Calculated properties

According to DFT-r2SCAN, RbLi₂YCl₆ in R-3, #148 (at p = 6 GPa) has a lowest ω_opt(Γ) (< 0 if imaginary) of 51.46 cm⁻¹, a mean clamped-ion dielectric constant of 2.755, a directionally averaged long-wavelength refractive index of 1.660 and an extraordinary minus ordinary refractive index of -0.076. At the DFT-r2SCAN level, CaCuPtSi₂ in I-4m2, #119 (biaxially strained by +2.4% in the (001) plane) shows a lattice constant a of 4.212 Å, a lattice constant c of 9.684 Å, a theoretical density of 6.860 g cm⁻³, a mean nearest-neighbour (NN) spacing of 2.573 Å, a minimum distance from Si to its nearest neighbors of 2.392 Å and a maximum distance from Si to its first-shell neighbors of 2.436 Å. According to MACE-MPA-0 (machine-learned potential), Ag₆BiSb in Pmm2, #25 has an E_f of 0.03 eV atom⁻¹. At the DFT-r2SCAN level, ordered Al₀.₅In₁.₅SSe₂ in Cm, #8 shows a lowest ω_opt(Γ) (< 0 if imaginary) of 38.23 cm⁻¹. According to DFT-r2SCAN, SrSnP₂O₈ in C2/m, #12 has an E_f of -2.58 eV atom⁻¹. At the rev-vdW-DF2 level, PdO₂ in P-3m1, #164 shows a C13 of 29.90 GPa, a C33 of 43.18 GPa, a C44 of 18.83 GPa and a ν (Hill average) of 0.240. At the r2SCAN+rVV10 level, GeSi₆C in P3m1, #156 (biaxially strained by +1.5% in the (0001) plane) shows an electronic density of states near the Fermi level (within about 0.2 eV) of 0.059 states/eV per atom. At the PBEsol+SOC level, Fe₂Ga₂Si in C2/m, #12 shows a calculated energy band gap of 0.00 eV. According to DD-r2SCANH, CsF₃ in R-3m, #166 has a calculated minimum direct band gap of 6.526 eV. At the optB88-vdW level, InGaAlBN₄ in I-4, #82 (remark: doubtful: it includes the strain energy of another functional's geometry) shows an E_f of -0.81 eV atom⁻¹. According to DFT-r2SCAN, Al2PAs in P3m1 (-2.4% biaxial strain in the (0001) plane) has an energy difference ΔE with respect to the unstrained lattice of 15.55 meV per atom and an average of the two in-plane principal stresses (tension taken as positive) of -4.944 GPa. At the DFT-PBEsol level, Zn3S2Se in R3m (+3% biaxial strain in the (0001) plane) shows a cell volume per atom of 21.0 Å³ per atom. According to DFT-HSE06, Ba₃Mg₂Cu₂P₄ in P-3m1, #164 (constrained to the Ba₃Mg₂Cu₂As₄ lattice) has a calculated energy band gap of 1.04 eV. According to M06-SX, MgIn₂Se₄ in R-3m, #166 has a calculated energy band gap of 1.63 eV. According to RPA@r2SCAN, AgAl₇ in Fm-3m, #225 has an E_f of 0.01 eV atom⁻¹. According to PET-OMAD-S (machine-learned potential), BAl₃AsSb₃ in R3m, #160 has an isotropic shear modulus μ (Hill approximation) of 32.51 GPa, a polycrystalline Young's modulus (Hill) of 82.94 GPa, a C11 of 103.4 GPa, a C12 of 36.15 GPa, a C13 of 36.60 GPa and a C33 of 131.8 GPa. According to DFT-PBEsol, Rb₂N₃I in P4/mbm, #127 has a cell volume per atom of 25.7 Å³ per atom. At the HISS level, YAlGa in P-6m2 (on the lattice of YAlSi) shows a calculated energy band gap of 0.00 eV. According to rev-vdW-DF2, Fe3Ni3SbAs2 in P-62m (remark: not the ground state) has a cell volume per atom of 13.4 Å³ per atom. At the DFT-r2SCAN level, LiSrZnF6 in P312 shows an E_f of -2.93 eV atom⁻¹. According to SevenNet-l3i5 (machine-learned potential), HfTaB₄ in Pmmm, #47 (remark: without LO-TO splitting) has a highest optical phonon frequency at Γ of 800 cm⁻¹. At the rVV10 level, Al4S4IClBr2 in P1 shows an E_f of -1.29 eV atom⁻¹. At the DFT-r2SCAN level, Ca5SSe4 in Immm shows a m_h* (harmonic average over directions) of 0.452 m_0, an isotropic shear modulus μ (Hill approximation) of 37.23 GPa, a polycrystalline Young's modulus (Hill) of 90.68 GPa, a ν (Hill average) of 0.218 and an aggregate compressional wave velocity V_P of 5.390 km/s. At the vdW-DF level, TaWPt₆ in P-6m2, #187 shows a cell volume per atom of 16.3 Å³ per atom.